Calculated properties

When the dissociation of adsorbed HCOOH into adsorbed CHOH and O on Cl-precovered Mo(321) (7.2 Cl atoms per nm²) (supercell area of 1.11 nm²) is calculated with RPBE//rev-vdW-DF2 (remark: the layer rearranges into a higher form than its reference, and a lower one may exist), the reverse reaction barrier with respect to separately adsorbed products is 1.45 eV and the transition-state destabilization relative to the clean surface, both energies referenced to the gas (positive = less stable) is 0.93 eV.